Simulation summary

crystal  case  functional  remark  energy of the transition state relative to the gas-phase reactant [eV]
N2H4(ads) → NH2NH(ads) + H(ads) on acetylacetonate-covered Ru(0001) (1.9 ligands/nm²)  1.59 nm² cell, acac: acetylacetonate  optB88-vdW//rev-vdW-DF2  the same calculation in rev-vdW-DF2 missed its lab check on clean surfaces' barriers; the barrier may be far too high, as the path may not begin at the reactant's lowest pose; any barrier to entering the layer is left out  -0.79
decomposition of H2O* to OH* + H* over Mo(110) in the presence of coadsorbed cyclopentadienyl (Cp) at 2.3 nm⁻²  1.75 nm² cell  rev-vdW-DF2  this method missed its lab check on clean surfaces' barriers; any barrier to entering the layer is left out  -0.24
reaction Rh(acac)(cod)* → Rh(cod)* + acac* on Rh(111) precovered with 3.8 NH per nm²  1.57 nm² cell, acac: acetylacetonate, cod: 1,5-cyclooctadiene  r2SCAN+rVV10//rev-vdW-DF2  the same calculation in rev-vdW-DF2 missed its lab check on clean surfaces' barriers; any barrier to entering the layer is left out; DFT didn't follow the whole path; the slab's lower magnetic state isn't used  -2.18
H loss from Si2H6* to form SiH3SiH2* and H* on the Si-terminated (111) facet of C54-type TiSi2 already bearing 8.8 Br adatoms per nm²  1.36 nm² cell  optB88-vdW//rev-vdW-DF2  the same calculation in rev-vdW-DF2 missed its lab check on clean surfaces' barriers; the layer has a lower arrangement that the search missed; the surface itself rearranges; the search may have missed a lower arrangement of the layer; may include a further rebuilding of the surface; the layer is metastable  1.16
surface step SiCl3OC(CH3)(CHC(CH3)(O))* → acac* + SiCl3* on the Co/Si-terminated CoSi(100) surface  acac: acetylacetonate  optB88-vdW//rev-vdW-DF2  the same calculation in rev-vdW-DF2 missed its lab check; only an estimate, as no saddle converged  -1.47
H loss from SiHCl3* to give SiCl3* and H* on the Si-terminated (112) facet of tetragonal-phase MoSi2 already carrying 12.1 O adatoms per nm²  1.24 nm² cell  optB88-vdW//rev-vdW-DF2  the same calculation in rev-vdW-DF2 missed its lab check on clean surfaces' barriers; the layer has a lower arrangement that the search missed; the surface itself rearranges; may include a further rebuilding of the surface; only an estimate, as no saddle converged  0.29
reaction Cu(dmap)2* → Cu(CH3N(CH3)CH2C(CH3)O)(dmap)* + H* on Al-terminated θ-CuAl2(001) precovered with 3.8 CH3 per nm²  1.83 nm² cell, dmap: 1-dimethylamino-2-propoxide  rev-vdW-DF2  this method missed its lab check on clean surfaces' barriers; the barrier may be too high, as the path starts above the reactants' lowest state; the surface itself rearranges; the layer rearranges into a higher form than its reference, and a lower one may exist; the search may have missed a lower arrangement of the layer  -2.88
reaction Ir(MeCp)(chd)* → Ir(cyclo[CH2CHCHCHCHCH])(MeCp)* + H* on Ir(111) precovered with 1.2 (MeCp) per nm²  1.61 nm² cell, chd: 1,3-cyclohexadiene  rev-vdW-DF2  this method missed its lab check on clean surfaces' barriers; any barrier to entering the layer is left out  -0.37
surface reaction SiCl3OC(CH3)(CHC(CH3)(O))(ads) → SiCl2OC(CH3)(CHC(CH3)(O))(ads) + Cl(ads) on CsCl-type RuSi(110) with Ru/Si termination  -  RPBE//rev-vdW-DF2  -  1.93
*CH2CO → *CH2C + *O over Cu(111)  -  RPBE//rev-vdW-DF2  -  1.86
the reaction Al(EtCp)I2* → AlI2* + (EtCp)* on Al/Co-terminated CoAl(110)  -  r2SCAN+rVV10//rev-vdW-DF2  the same calculation in rev-vdW-DF2 missed its lab check; the energy of spin polarization is rev-vdW-DF2's; the program warned about an electronic state; the barrier may be far too high, as the path may not begin at the reactant's lowest pose; the slab's lower magnetic state isn't used  -2.94